Computed values

HSE06 at r2SCAN's lattice gives a B-on-Si substitution next to a P-on-Si substitution (B_Si–P_Si) in sinoite (Si2N2O) (charge 0, C1 symmetry, local vibrational mode: the 2nd highest of 2, mostly of atoms other than the defect's P and B, in a phonon gap) (remark: its lab check passed, but had no case like this) a harmonic wavenumber of 876 cm^-1.

HISS gives a P_Si substituent at a Si dangling-bond site with three N back-bonds near the Si3N4/polar-GaN interfaces (interface 2 between GaN (N face, (000-1)) and amorphous Si3N4, 5.1 Å into the Si3N4) (remark: one site in one model; a metastable level in HSE06; the defect moves or rebonds away from this site; the same calculation in HSE06 missed its lab check) an Et − Ev (+2/+1), GaN of 1.53 eV.

DD-RSH-CAM gives a Pd-on-Cd substitution (Pd_Cd) in hawleyite (CdS) a zero-phonon line (ZPL) for hole capture at q = -1 of 1.87 eV, a Franck–Condon relaxation energy on hole trapping by the -1 charge state of 0.36 eV, an average phonon energy ⟨ħω⟩ for hole trapping at a defect of charge -1 of 27 meV, a lower-bound Huang-Rhys factor for capture of a hole by the defect with charge -1 of 13.2, a classical barrier height Eb for nonradiative h⁺ capture at q = -1 of 1.61 eV and a vertical emission energy for radiative hole capture by the -1 state of 1.51 eV.

DD-PBE0 on HSE06 geometries gives a Si-on-Hf substitution next to a Sr-on-Hf substitution (Si_Hf–Sr_Hf) in monoclinic HfO2 (charge -1, spin 1/2, about C1 symmetry, nucleus: O with 3 Hf at 2.05 to 2.12 Å, 2.68 Å from the atom with the most spin) (remark: this charge is never the stable one) a ¹⁷O hyperfine coupling (Axx + Ayy + Azz)/3 of -4.69 MHz, a ¹⁷O dipolar hyperfine coupling T (A∥ = a_iso + 2T) of -3.23 MHz, a nuclear quadrupole coupling constant of ¹⁷O of -0.73 MHz and a spin density integrated over the atom's Voronoi cell of 0.018 electrons.

PBEsol on HSE06 geometries predicts that an O vacancy with added 2 H (charge +2; 0.1 Å into the amorphous Al2O3 from the interface; nearest its centre are H at 0.6 Å, H at 1.4 Å and Al at 1.8 Å) in a stack of amorphous Al2O3 on amorphous InGa3Zn2O8 (remark: atoms' shifts narrowly missed their lab check; one small model of the interface; includes a wider rearrangement of the stack) has a defect-induced initial-state ΔEB(Al 2p) for one atom at a distance of 3.3 Å from the defect center of 0.22 eV, a defect-induced initial-state ΔEB(Zn 2p) for one atom at a distance of 3.4 Å from the defect center of 0.78 eV, a defect-induced O 1s XPS binding energy shift in the initial-state approximation for the one atom of the lower-valued of 2 types located 3.6 Å from the center of the defect of 0.45 eV, an initial-state contribution to the defect-induced O 1s binding-energy shift ΔEB of an individual atom 3.6 Å from the defect center (algebraically higher of 2 distinct shifts at that distance) of 0.55 eV, a defect-induced initial-state ΔEB(Ga 2p) for one atom at a distance of 3.7 Å from the defect center of 0.64 eV and a defect-induced initial-state ΔEB(Al 2p) for one atom at a distance of 3.9 Å from the defect center of 0.60 eV.

HSE06-D3(BJ)//r2SCAN+rVV10 gives the etch step F2(g) → F (on a further Ge and a further Si) + F (on the site's own Si), with the surface's Ge-Si parted (the first reaction of F2 near the Si-Ge dimer bond of (*GeH)(*Si)2SiH) on Si0.5Ge0.5(100)-(2×1), with one H on each dimer atom (at a site with one Si that starts bonded to H at 1.49, Si at 2.35, Si at 2.36 and Ge at 2.46 Å, 1.22 nm² cell) (remark: its k-points omit Γ, so the gap may be too wide; one random arrangement of the alloy) a calculated band gap of the thin slab before the reaction step, including surface states of 2.07 eV, an E_HOMO − E_vac of the slab before reaction of -5.26 eV, a lowest unoccupied orbital energy of the initial slab on the absolute vacuum scale of -3.19 eV and a calculated bandgap of the thin slab with surface states in the adsorbed-product configuration of 1.52 eV.

r2SCAN+rVV10 predicts that wurtzite Zn0.67Mg0.33O with S on 8.33% of the anion sites (stress-free, one quasi-random Zn32Mg16O44S4 cell, uniform polarization reversal through the layered hexagonal structure) has a VTS per cation of 23.47 Å3, a saddle-point c/a ratio of 1.293 and a calculated E_gap (at the transition state) of 1.97 eV.

HSE06 predicts that a Hg-on-Mg substitution (Hg_Mg) in B1 MgO (spin-polarized, total moment 2 μB at charge state +2 and 1 μB at charge state +1) has a (2+/1+) charge transition level above the VBM of 0.50 eV and a (2+/1+) charge transition level below the CBM of 6.04 eV.

r2SCAN+rVV10 gives the reaction Al* + 3 F* + 3 iPrOH(g) → Al vacancy + Al(OiPr)3(g) + 3 HF(g) at a top Al atom (originally bonded to 3 F and 3 O) on fluorinated α-Al2O3(0001), θ(F) = 10.2 nm⁻² (on a reconstructed surface, cell area 1.37 nm²) (remark: this method missed its lab check on which materials etch; the surface has many rebuilt forms, and lower ones may exist) a net reaction energy per atom removed of 6.29 eV.

PBEsol on rescaled r2SCAN geometries gives a freestanding 3.11 nm (110) film of CuAl2 [I4/mcm] (ordered nitrogen adsorption at 4.9 atoms/nm² on the upper face of a slab of 29 atomic planes, each side ending in Al initially 1.35 Å from the Al plane beneath) a DOS(EF) normalised by the number of atoms in the conductor of 0.371 states/(eV atom).

harmonic transition-state theory on rev-vdW-DF2 gives the reaction Ir(CH2CHCH2)3* + O* → Ir(CH2CHCH2)2(CH2CCH2)* + OH* on Ir(111) precovered with 5.0 O per nm² (1.61 nm² cell) (remark: this method missed its lab check on clean surfaces' barriers; may be too fast, as any rise to the separated fragments isn't counted) a common logarithm of the rate constant of the forward reaction in s⁻¹ per site, at 200 °C and unit coverages of 4.3, a common logarithm of the rate constant of the forward reaction in s⁻¹ per site, at 300 °C and unit coverages of 5.8 and a common logarithm of the rate constant of the forward reaction in s⁻¹ per site, at 400 °C and unit coverages of 6.9.

ωB97M-V//ωB97X-D3(BJ) predicts that gaseous Zr(NHtBu)(OMe)2 (name: (tert-butylamido)dimethoxozirconium) (remark: not checked against measurements) has a first adiabatic ionization energy (cation relaxes to a rearranged structure) of 5.54 eV.

rev-vdW-DF2 gives adsorbed AlI3 on the Al/Sc-terminated (111) surface of Al3Sc at a cyclopentadienyl precoverage of 3.0 nm⁻² (simulation cell of 2.03 nm² in the surface plane) (remark: this method missed its lab check on clean surfaces; an adsorbed state may be short-lived; may include a further rebuilding of the surface; the clean surface's cell may differ in width; it binds differently on the clean surface) a change in adsorbate binding energy from the clean surface (positive = weakened, negative = strengthened) of 1.42 eV.

LAK on r2SCAN geometries predicts that an O atom (bonded to 4 In; 3.75 Å from the defect) at an O vacancy (charge +2; the missing O was bonded to 1 In and 3 Zn; nearest metals Zn at 1.9 Å, Zn at 2.4 Å, Zn at 2.4 Å, In at 2.6 Å and Zn at 3.1 Å) in amorphous In-Ga-Zn oxide (In:Ga:Zn = 2:1:2) (remark: such values missed their lab check; a learned potential made the glass) has a ¹⁷O C_Q of 3.83 MHz.

harmonic transition-state theory on rev-vdW-DF2 predicts that the reaction SiI2OCH(CH3)2* → SiIOCH(CH3)2* + I* on Si-terminated C49-TiSi2(021) (axes a < c < b) (remark: this method missed its lab check on barriers; the saddle is mainly another motion than the bond's breaking) has a base-10 logarithm of the forward reaction rate constant in s⁻¹ at 200 °C of 12.0, a base-10 logarithm of the forward reaction rate constant in s⁻¹ at 300 °C of 12.0, a base-10 logarithm of the forward reaction rate constant in s⁻¹ at 400 °C of 12.0 and a log₁₀(k_−1/s⁻¹), reverse step, per site with θ = 1 for each reacting adsorbate, T = 300 °C of 5.2.

HSE06 (partly with r2SCAN force constants) + T-matrix and Boltzmann transport predicts that the Cl interstitial (Cl_i) in zinc blende GaAs (charge +1, defect conc. 1E20 cm-3, w/o free-carrier scattering) (remark: the same calculation in r2SCAN missed its lab check on dopants that give free carriers; the defect's scattering is probably a little low; from a small supercell, whose images affect the defect strongly; rough, as an atom is too loosely held to be harmonic) has a lattice contribution to the thermal conductivity at 200 K of 33.4 W m-1 K-1, a lattice contribution to the thermal conductivity at 400 K of 19.6 W m-1 K-1 and a lattice contribution to the thermal conductivity at 600 K of 13.9 W m-1 K-1.